Relaxed structures from a DFT study of these cases:
- solid Os(CO)4Cl2; molecular crystal
- gaseous Os(CO)4Cl2

They can include metastable forms, forms that only their symmetry keeps from distorting, and reference structures, such as a clean host or a free molecule. Many lattices were held, and may come from another functional.

The crystal (Os(CO)4Cl2), relaxed in rev-vdW-DF2 with the lattice free:
{"group": "C2/c", "cell": {"a": 6.646, "b": 10.296, "c": 11.658, "beta": 96.36}, "sites": [["C", "8f", 0.0911, 0.2988, 0.1505], ["C", "8f", 0.2286, 0.0658, 0.6595], ["Cl", "8f", 0.1276, 0.3994, 0.6324], ["O", "8f", 0.068, 0.0656, 0.6125], ["O", "8f", 0.1413, 0.218, 0.0915], ["Os", "4e", 0, 0.4293, 0.25]]}

A free molecule (4 C, 2 Cl, 4 O and 1 Os atoms), relaxed in rev-vdW-DF2:
11
pbc="F F F"
O 0.968 -1.763 2.163
O -2.138 -1.679 -1.155
O 2.232 -0.724 -2.107
O -1.862 1.81 1.789
Cl 1.752 1.716 0.726
Cl -0.564 1.778 -1.749
C 0.62 -1.042 1.33
C -1.311 -0.99 -0.734
C 1.425 -0.443 -1.345
C -1.178 1.168 1.132
Os 0.057 0.168 -0.049
